First-principles data

## GeO8Si2Sn (Amm2, orthorhombic)
r²SCAN results
remark: doubtful: it includes the strain energy of another functional's geometry
relative energy E_rel (reference: Pmmm ordering): -7.025 meV atom⁻¹

## AlAs2Ga (P-4m2, tetragonal), constrained to the AlGaP2 lattice
GGA-PBEsol results
average nearest-neighbor distance: 2.360 Å
average distance from the As site to its 4 nearest neighbors: 2.361 Å